DFT results

r²SCAN gives Sn6Ge5Si [P3m1, No. 156] a lattice parameter a of 4.301 Å, a lattice parameter c of 21.44 Å, a calculated density of 5.334 g/cc and an average nearest-neighbor distance ⟨dNN⟩ of 2.614 Å.